{"formula": "CHCHCCC adsorbate on Al/Cu-terminated η2-CuAl(001) slab (axes b < c < a)", "xc": "RPBE//rev-vdW-DF2", "remark": "the same calculation in rev-vdW-DF2 missed its lab check", "formation energy referenced to gas-phase CH4 and H2 [eV]": 8.88}